Computed values

According to DFT-PBE, La3Nb2N6 (space group I4/mmm) has a total magnetic moment per atom of 0.0 μB/atom. At the r²SCAN+rVV10 level, Li3MnAgBi2 (space group I2_12_12_1) shows a crystal density of 6.76 g/cm3, an energy above the convex hull of competing phases of 66 meV/atom and a cohesive energy E_c of 2.69 eV/atom. At the r²SCAN+rVV10 level, RbVO2 (space group I-42d) shows a ΔE_f of -2.2 eV/atom. At the r²SCAN+rVV10 level, Rb2PtBr4 (space group P4/mmm) shows a total magnetic moment per atom of 0.0 μB/atom. According to DFT-PBEsol, Sc3Mn2P3 (space group P4/nmm) has a crystal density of 4.58 g/cm3 and an electronic density of states at the Fermi level N(E_F) of 0.63 per eV per atom. According to DFT-r2SCAN, Ca3Ir(CN)3 (space group P6_3/m) has a crystal density of 4.03 g/cm3 and a cohesive energy E_c of 5.81 eV/atom. At the DFT-r2SCAN level, UIrZn (space group P-62m) (element: H) shows a mean binding energy of hydrogen atoms occupying interstitial voids of 0.09 eV/atom, a ΔV/V_0 on H insertion of 3.9 %, a moles of H atoms taken up per mole of host formula units of 0.67, a ΔE vs. competing phases (H-filled host) of 28 meV/atom and a volume expansion per absorbed hydrogen atom of 3.3 Å^3. At the r²SCAN+U level, CoNbO4 (space group C2/m) shows a modulus of rigidity of 82 GPa and a modulus of elasticity of 215 GPa.